First-principles data

D022 TaAl3 (I4/mmm); r2SCAN+rVV10; shear modulus 117 GPa; modulus of elasticity in tension 276 GPa